Computed values

Ca2OSe [Pmmn, no. 59] (temperature: 300, mass of: Ca, mass: 24.3) was studied in Boltzmann equation in r2SCAN, with Ca's mass set to 24.3, where its mean lattice thermal conductivity at 300 K by the Boltzmann equation in r2SCAN, with one element's mass changed equals 6.82 W/(m K), its lattice thermal conductivity in its best direction at 300 K by the Boltzmann equation in r2SCAN, with one element's mass changed equals 9.90 W/(m K), its lattice thermal conductivity in its worst direction at 300 K by the Boltzmann equation in r2SCAN, with one element's mass changed equals 4.54 W/(m K), its ratio of the best direction's lattice thermal conductivity to the worst's at 300 K by the Boltzmann equation in r2SCAN, with one element's mass changed equals 2.18, its mean lattice thermal conductivity with one isotope of each element at 300 K by the Boltzmann equation in r2SCAN, with one element's mass changed equals 6.96 W/(m K) and its mean width of the phonons, as a share of their frequency, at 300 K by the Boltzmann equation in r2SCAN, with one element's mass changed equals 1.66 %.
CaNi3 [R-3m, no. 166] was studied in r2SCAN, where its formation energy equals -0.12 eV/atom.
Sc3CuSi2 [Pnma, no. 62] was studied in r2SCAN+rVV10, where its ratio of the second-greatest to the greatest of the three principal plasma energies equals 0.96, its share of sunlight that a flat surface absorbs equals 47 %, its transmittance of daylight through a film 10 nm thick equals 29 %, its plasmonic quality −ε1/ε2 at 633 nm equals 0.02, its reflectance at 633 nm equals 53 % and its contrast of the reflectance between polarisations at 633 nm equals 9 points.
Within r2SCAN, AgCd2BS4 [Pmn21] (temperature: 300) is found to have a lattice thermal conductivity along c at 300 K by the Boltzmann equation in r2SCAN of 1.51 W/(m K).
Within r2SCAN's bands fitted to HSE06's (with spin-orbit coupling), MgZn4S5 [P3m1, no. 156] is found to have a band gap of the bands used, in HSE06 with spin-orbit coupling of 3.48 eV.
Within r2SCAN+rVV10, olivine-type Cd2GeO4 [Pnma] is found to have a formation energy of -1.61 eV/atom.
Within HSE06, yttrium digermanate [P2_1/c, no. 14] is found to have a computed least direct gap of 5.89 eV.
Within r2SCAN, CsMn(CN)3 [Fm-3m, no. 225] is found to have a formation energy of -0.24 eV/atom.